Compound & Space group & System & Method & Remark & Result \\
\hline
LaFBr2 & P63/mmc & - & HSE06+D3 & without LO-TO splitting & top zone-centre optical mode 303 cm⁻¹ \\
Zr2Fe2Al & Immm & - & revTPSS & doubtful: it includes the strain energy of another functional's geometry & enthalpy of formation -0.29 eV atom⁻¹ \\
NaLiCdO2 & C2/m & ε_biax = +2.25% in the (001) plane, all other strains zero & HSEsol & - & theoretical E_gap 2.37 eV \\
Zr3Cu & P4/mmm & - & GGA-PBEsol & - & c-axis resistivity–mean free path product 19.22 10⁻¹⁶ Ω m² \\
BaCuSn3 & I4mm & (100) in-plane biaxial strain of +0.5% & GGA-PBEsol & without LO-TO splitting & top zone-centre optical mode 175 cm⁻¹ \\
Sc2PbSnO6 & R3 & - & SG4 & - & electron band mass 0.75 m_0 \\
Rh4Cu & I4/m & - & r2SCAN meta-GGA & - & V/N 13.4 Å^3/atom \\
TaTi3C2N2 & P3m1 & - & HSE06 hybrid DFT & - & theoretical E_gap 0.00 eV \\